Zr2GaN (space group R3m) / r2SCAN / bare conduction-electron plasma energy Ep: 3.96 eV / smallest principal Drude plasma energy ħω_p: 2.97 eV / ħω of the lowest plasmon: 15.39 eV / fraction of incident sunlight absorbed by an opaque specimen: 46 % / T_lum (film thickness 10 nm): 23 % / energy width ΔE of the hyperbolic window: 0.00 eV
NbMnNi6 (space group P4/mmm) / r2SCAN / L*: 84 / redness (a*): -1 / b* coordinate in CIELAB colour space: -1 / CIE 1976 a,b chroma: 2